* In3CuNi2 [P-3m1, trigonal]: DFT-HSE06 elastic stiffness coefficient c33 190.6 GPa, elastic stiffness coefficient c44 38.90 GPa, Hill-averaged Poisson ratio 0.338, speed of sound (longitudinal, polycrystalline) 4.331 km s⁻¹, transverse wave speed cT in a polycrystalline solid 2.140 km s⁻¹, elastic Debye temperature θD 286.1 K
* Cd2Be4S5Se [R3m]: PBE0 elastic stiffness coefficient c33 187.3 GPa, elastic stiffness coefficient c44 31.95 GPa, Hill-averaged Poisson ratio 0.284, speed of sound (longitudinal, polycrystalline) 5.762 km s⁻¹, transverse wave speed cT in a polycrystalline solid 3.164 km s⁻¹, elastic Debye temperature θD 399.8 K
* Ni4CaAsP2 [P4/mmm, tetragonal]: DFT-HSE06 elastic stiffness coefficient c33 247.5 GPa, elastic stiffness coefficient c44 70.06 GPa, Hill-averaged Poisson ratio 0.308, speed of sound (longitudinal, polycrystalline) 6.054 km s⁻¹, transverse wave speed cT in a polycrystalline solid 3.188 km s⁻¹, elastic Debye temperature θD 443.7 K
* Ta2W3CN4 [P3m1]: DFT-PBEsol elastic stiffness coefficient c33 813.2 GPa, elastic stiffness coefficient c44 177.4 GPa, Hill-averaged Poisson ratio 0.265, speed of sound (longitudinal, polycrystalline) 6.547 km s⁻¹, transverse wave speed cT in a polycrystalline solid 3.700 km s⁻¹, elastic Debye temperature θD 562.7 K
* SnZnZr4 [I422, tetragonal]: DFT-PBEsol elastic stiffness coefficient c33 163.3 GPa, elastic stiffness coefficient c44 75.23 GPa, direction-averaged Drude plasma frequency 3.143 eV, unscreened plasma energy in the basal plane 2.530 eV, Drude plasma frequency for light polarized along c 4.103 eV, bulk resistivity × MFP, directional mean 15.70 10⁻¹⁶ Ω m²
* CaCsBrCl2 [P4/mbm, tetragonal]: DFT-PBEsol elastic stiffness coefficient c33 52.02 GPa, elastic stiffness coefficient c44 9.44 GPa, max. Γ phonon freq. (computed cell) 249.8 cm-1, formation energy referenced to the P4/mbm phases of CsCaCl3 and CsCaBr3 -0.127 meV per atom, Hill-averaged Poisson ratio 0.273, speed of sound (longitudinal, polycrystalline) 3.498 km s⁻¹
* RuTaBaAs2 [I-4m2, tetragonal]: DFT-PBEsol elastic stiffness coefficient c33 108.3 GPa, elastic stiffness coefficient c44 20.27 GPa, direction-averaged Drude plasma frequency 2.980 eV, unscreened plasma energy in the basal plane 3.518 eV, Drude plasma frequency for light polarized along c 1.374 eV, bulk resistivity × MFP, directional mean 19.24 10⁻¹⁶ Ω m²
* Ru2BaO6 [P-31m, trigonal]: DFT-PBEsol elastic stiffness coefficient c33 89.97 GPa, elastic stiffness coefficient c44 32.73 GPa, Hill-averaged Poisson ratio 0.345, speed of sound (longitudinal, polycrystalline) 5.060 km s⁻¹, transverse wave speed cT in a polycrystalline solid 2.460 km s⁻¹, elastic Debye temperature θD 337.3 K